Calculated properties

[r²SCAN] tetragonal NaB2PO6 (P43): ΔEf = -2.41 eV atom⁻¹
[r²SCAN] Os2PtBe (P4mm): ΔEf = -0.24 eV atom⁻¹
[r²SCAN] Sr3ZnTa2O9 (P-3m1): ΔEf = -3.10 eV atom⁻¹
[r²SCAN] tetragonal LiGe (I41/amd): ΔEf = -0.19 eV atom⁻¹
[r²SCAN] W3O6(BO3)2 (P2): ΔEf = -2.34 eV atom⁻¹
[r²SCAN] trigonal NaBeSi2P (P3m1): ΔEf = -0.21 eV atom⁻¹
[HSE06] monoclinic zinc pyroarsenate (C2/m): ΔEf = -1.39 eV atom⁻¹
[r²SCAN] KInO2 (Fd-3m): ΔEf = -1.74 eV atom⁻¹
[r²SCAN] cubic MgPtSi (F-43m): ΔEf = -0.64 eV atom⁻¹
[r²SCAN] LaRh2Al (R-3m): ΔEf = -0.92 eV atom⁻¹
[r²SCAN] monoclinic TiTaMo3S10 (Cm): ΔEf = -1.06 eV atom⁻¹
[r²SCAN] beta-strontium aluminate (P63): ΔEf = -3.32 eV atom⁻¹; vs lab value: SrAl2O4 (α, P21): formation enthalpy -2338.9 kJ/mol (298 K)
[r²SCAN+rVV10] orthorhombic NaGeI3 (Cmc21): ΔEf = -0.73 eV atom⁻¹
[r²SCAN] Pt2In3Al (Pn-3m): ΔEf = -0.63 eV atom⁻¹
[r²SCAN+rVV10] WC-type ZrS (P-6m2): ΔEf = -1.91 eV atom⁻¹
[r²SCAN+rVV10] trigonal sodium hexafluoroaluminate (P-31c), nonmagnetic calculation: ΔEf = -3.41 eV atom⁻¹; vs lab value: Na3AlF6 (II): formation enthalpy -759.6 kcal/mol, or -3.294 eV/atom
[r²SCAN] tetragonal TiPd2Pt (I4/mmm): ΔEf = -0.75 eV atom⁻¹
[r²SCAN+rVV10] monoclinic Be(N3)Br (C2/m): ΔEf = -0.26 eV atom⁻¹
[r²SCAN+rVV10] rhombohedral BaCdO2 (R-3m): ΔEf = -1.89 eV atom⁻¹
[r²SCAN] tetragonal CsPd2Si2 (I4/mmm): ΔEf = -0.35 eV atom⁻¹
[r²SCAN+rVV10] RbClF2 (I4/mcm): ΔEf = -1.84 eV atom⁻¹
[r²SCAN+U] monoclinic Li2Ni3O5 (C2/m): ΔEf = -1.43 eV atom⁻¹
[r²SCAN+D4] Ge2P2S6 (P21/c): ΔEf = -0.29 eV atom⁻¹
[r²SCAN] AcAu5In (I-4m2): ΔEf = -0.57 eV atom⁻¹